| Formula | Space group | System | Theory | Result |
|---|---|---|---|---|
| KVO6S | P2_12_12_1, #19 | at T = 300 K | r2SCAN meta-GGA | median phonon group velocity (heat-carrying modes, minimum-κ direction) 1.1 km/s |
| GeO2 | I-4m2, #119 | at T = 600 K | r2SCAN meta-GGA | median group velocity of heat-carrying phonons along the direction of highest thermal conductivity 2.5 km/s |